Computed values

crystal, space group, case, method, remark, result
Pr2Be2GeO7, P-421m, "(100) surface, ending in O over Pr, from the bulk band edges", HSE06, 4f levels left out, electron affinity 0.43 eV
SrBe2N2, I4/mcm, Eu on Sr's site, r2SCAN with HSE06 band edges, -, zero phonon line (electron capture at charge +1) 1.62 eV; relaxation energy (electron capture at charge +1) 0.47 eV; mean phonon energy (electron capture at charge +1) 66 meV; lower bound on the Huang Rhys factor (electron capture at charge +1) 7.1; classical barrier to nonradiative capture (electron capture at charge +1) 0.71 eV; emission peak if radiative (electron capture at charge +1) 1.15 eV
Co2GeO4, R-3m, "(11-20) surface, ending in half a plane of CoO2 over CoGeO2", r2SCAN+U, -, moment within spheres of topmost atoms (Co) 2.37 μB
CuPt2S4, No. 10, "V(Cu) center, in the growth regime where the defect forms most readily", r2SCAN with HSE06 band edges, -, formation energy with Fermi level at valence band top (charge 0) 1.24 eV; formation energy with Fermi level at valence band top (charge -1) 1.28 eV